{"compound": "a stack of Al2O3 on As-terminated In0.5Ga0.5As(001)", "system": "interface 2, the lower As-terminated (001) face of In0.5Ga0.5As against Al2O3", "method": "r²SCAN", "remark": "one small model of the interface; the alloy is an ordered stand-in; the same calculation in HSE06 missed its lab check", "valence band offset (VBM of In0.5Ga0.5As less that of amorphous Al2O3) [eV]": 2.95, "conduction band offset (CBM of amorphous Al2O3 less that of In0.5Ga0.5As) [eV]": 1.23}